Computed values

We ran r²SCAN+rVV10 on HgCdGeSe4 (space group I-4) and found that its density is 6.31 g/cc and its cohesive energy per atom is 2.84 eV atom⁻¹. We ran r2SCAN on CaZrSe$_2$ (space group R$\bar{3}$m, rhombohedral) and found that its density is 5.32 g/cc, its E$_{compound}$ − E$_{competing}$ phases is 222 meV/atom, its cohesive energy per atom is 4.92 eV atom⁻¹ and its total density of states (TDOS) at E$_F$ is 0.55 per eV per atom. We ran r2SCAN on CoP$_2$ (space group P2$_1$/c, monoclinic) and found that its density is 5.18 g/cc, its E$_{compound}$ − E$_{competing}$ phases is -10 meV/atom and its cohesive energy per atom is 4.35 eV atom⁻¹. In the lab, it shows a density of 5.08 g/cm³ (monoclinic, 300 K). We ran r2SCAN on SrMg$_2$Si$_2$ (space group I4/mmm, tetragonal) and found that its density is 2.83 g/cc, its E$_{compound}$ − E$_{competing}$ phases is -5 meV/atom, its cohesive energy per atom is 3.29 eV atom⁻¹ and its total density of states (TDOS) at E$_F$ is 0.22 per eV per atom. We ran r2SCAN on Ca$_2$ZnH$_6$ (space group Fm$\bar{3}$m, cubic) and found that its density is 2.80 g/cc and its cohesive energy per atom is 2.56 eV atom⁻¹. We ran r2SCAN on KNaTa$_2$O$_6$ (space group R3m, rhombohedral) and found that its density is 6.90 g/cc, its E$_{compound}$ − E$_{competing}$ phases is 14 meV/atom and its cohesive energy per atom is 6.39 eV atom⁻¹. When ScAlO$_3$ (space group P6$_3$/mmc, hexagonal) is calculated with r2SCAN, the density is 3.85 g/cc, the E$_{compound}$ − E$_{competing}$ phases is 23 meV/atom and the cohesive energy per atom is 6.79 eV atom⁻¹. As measured, ScAlO3 (perovskite, Pnma) has a density of 4.28 g/cm³. When SiSe (space group Cmcm, orthorhombic) is calculated with r²SCAN+rVV10, the density is 3.62 g/cc, the E$_{compound}$ − E$_{competing}$ phases is 49 meV/atom, the cohesive energy per atom is 4.09 eV atom⁻¹ and the total density of states (TDOS) at E$_F$ is 0.01 per eV per atom. We ran r²SCAN+U on LiCo$_2$AlO$_4$ (space group Cmmm, orthorhombic) and found that its density is 4.96 g/cc and its E$_{compound}$ − E$_{competing}$ phases is 21 meV/atom. We ran r2SCAN on Rb$_3$BrF$_2$ (space group Immm, orthorhombic) and found that its density is 3.51 g/cc, its E$_{compound}$ − E$_{competing}$ phases is 21 meV/atom and its cohesive energy per atom is 3.44 eV atom⁻¹. When CaZnGa (space group P63/mmc) is calculated with PBEsol, the density is 4.73 g/cc and the total density of states (TDOS) at E$_F$ is 0.40 per eV per atom. When RbTaF$_6$ (space group R$\bar{3}$, rhombohedral) is calculated with r2SCAN, the density is 4.86 g/cc, the E$_{compound}$ − E$_{competing}$ phases is -58 meV/atom and the cohesive energy per atom is 5.27 eV atom⁻¹.